Computed values

[PBEsol on HSE06 geometries] wurtzite aluminium nitride (P63mc), Na_Al center, charge +1, spin 3/2, about C3v symmetry, nucleus: N with 3 Al at 1.88 to 1.91 Å and 1 Na at 2.19 Å, with the most spin, mean of 3 alike: isotropic ¹⁴N hyperfine coupling a = 4.16 MHz, axial ¹⁴N hyperfine coupling b (A∥ = a + 2b) = 8.94 MHz, quadrupole coupling eQVzz/h of ¹⁴N = 3.82 MHz, net spin on the atom (in its Voronoi cell) = 0.580 electrons
[r2SCAN on HSE06 geometries] wurtzite gallium(III) nitride (P63mc), Li_Ga-Zn_Ga pair, charge -1, spin 1, about Cs symmetry, nucleus: N with 3 Ga at 1.91 to 1.92 Å and 1 Zn at 2.03 Å, 5.32 Å from the atom with the most spin (remark: in a test radical the isotropic part was over 25% off the all-electron value): isotropic ¹⁴N hyperfine coupling a = 6.01 MHz, axial ¹⁴N hyperfine coupling b (A∥ = a + 2b) = 2.48 MHz